DFT results

RPA+ on r2SCAN's orbitals gives Brᵢ migration in monoclinic hafnia (q=+1) (remark: this method missed its lab check) a barrier height for (1 0 0) in-plane migration of 1.78 eV.
r2SCAN predicts that the LiCaGaN₂(102) surface [P2₁/c] (top layer LiGa, then N, from the bulk band edges) has an electron affinity χ of 0.6 eV.